DFT results

formula  system  method  remark  elastic momentum-transfer cross section Q$_m$ at 100 eV [Å²]  elastic momentum-transfer cross section Q$_m$ at 300 eV [Å²]  elastic momentum-transfer cross section Q$_m$ at 1000 eV [Å²]  elastic momentum-transfer cross section Q$_m$ at 3000 eV [Å²]
isolated neutral Lu–Ta diatomic system  classical trajectories on the repulsive branch of the lowest potential curve found, at the stated c.m. energy  scalar-relativistic PBE0  not checked against measurements  5.03  3.38  2.06  1.23
isolated neutral Lu–Pb diatomic system  classical trajectories on the repulsive branch of the lowest potential curve found, at the stated c.m. energy  scalar-relativistic PBE0  not checked against measurements  5.91  3.82  2.24  1.31
isolated neutral Ta–Pb diatomic system  classical trajectories on the repulsive branch of the lowest potential curve found, at the stated c.m. energy  scalar-relativistic LDA  not checked against measurements  5.88  3.86  2.27  1.33